Calculations on a neutral La vacancy in La3VAlS7 [P63] (24-atom cell, from the pure elements) with MACE-MPA-0 (machine-learned potential) (remark: not the ground state) yield a ΔE<sub>f</sub> of 5.42 eV.